Computed values

r2SCAN meta-GGA gives Gd$_{3}$H$_{2}$N$_{3}$OSi in Cmc2$_{1}$ a D$_{calc}$ of 6.85 g/cm³, an energy relative to competing phases of 166 meV per atom and an energy of cohesion of 5.43 eV per atom.
r2SCAN+U+rVV10 predicts that FeO in P-1 has a D$_{calc}$ of 5.87 g/cm³ and an energy relative to competing phases of 3 meV per atom. Experimentally, FeO (wüstite, NaCl type, Fm-3m) has a density of 5.7 g/cm³ (iron-deficient Fe1-xO).